With HSE12s, we obtain for the (11-20) facet of ScKSe2 [R3m, #160] (slab thickness = 9.8 Å) a conduction band minimum below the vacuum level of 2.34 eV.

With DFT-HSE06, we obtain for the (100) facet of RhCr [Cmmm, #65] (slab thickness = 8.6 Å) a vacuum work function of 4.74 eV.

Calculations on the Ag_Al defect in rhombohedral AlLaO3 [R-3c, #167] (1 out of 8) with DFT-PBEsol yield a net spin magnetisation per cell of 2 Bohr magnetons and a largest local spin magnetic moment μ_spin of 0.782 Bohr magnetons.

With SCAN+rVV10, we obtain for the Al_Fe defect in Fe2CaBa3O9 [P-3m1, #164] (1 out of 4) (remark: doubtful: it includes the strain energy of another functional's geometry) a substitutional energy of -1.90 eV.

Calculations on CuAu2Y3Mg3 [P-62m, #189] with DFT-PBEsol yield a volume per atom of 21.6 Å3/atom.

With TM, we obtain for the Bi_S defect (site 3 of 3) in HfS3 [P2_1/m, #11] (1 out of 24) (remark: doubtful: it includes the strain energy of another functional's geometry) a substitutional energy of 4.22 eV.

With DFT-HSE06, we obtain for Sn4Pd2Ni [P1, #1] a calculated energy gap of 0.00 eV.

With DFT-HSE06, we obtain for the As_N defect (site 1 of 3) in CrBa5N5 [C2/m, #12] (1 out of 20) a calculated largest gap near EF of 0.714 eV and a calculated energy separation between the highest filled and lowest empty states of 0.429 eV.

With HSEsol, we obtain for S substituting for O (site 3 of 3) in CaLa2ZrO6 [P21/c] (1 in 24) a calculated largest gap near EF of 5.452 eV and a calculated energy separation between the highest filled and lowest empty states of 5.452 eV.

With DFT-PBEsol, we obtain for the (100) facet of orthorhombic NbSrO3 (slab thickness = 5.7 Å) a calculated energy gap of 0.00 eV.

With DFT-r2SCAN, we obtain for the (001) facet of NiTiSc [Pnma, #62] (slab thickness = 11.0 Å) a mean nearest-neighbour distance of 2.393 Å, an extent of the slab's atomic coordinates along the surface normal of 9.947 Å and a shortest interatomic distance of 2.284 Å.

Calculations on the (010) surface of Zr2Mo3Ge4 [P21/c] (10.2 Å film) with PET-OMat-S (machine-learned potential) yield a surface energy of 1.74 J m⁻².

Calculations on a sheet of NbS2H [R3m] (4 layers) with mTASK (remark: doubtful) yield a valence band maximum below the vacuum level of 6.53 eV.

With r2SCAN+SOC, we obtain for the (100) facet of GaAuMg2Sr [I4mm, #107] (slab thickness = 6.6 Å) a density of states within about 0.2 eV of the Fermi energy of 0.571 states/eV per atom.

With SCAN+rVV10, we obtain for the (100) facet of Ru2BaO6 [Pbam, #55] (slab thickness = 6.0 Å) a vacuum work function of 4.22 eV.

Calculations on ordered BaSe0.8Te0.2 [Immm, #71] with DFT-PBEsol yield a formation energy of -2.00 eV/atom.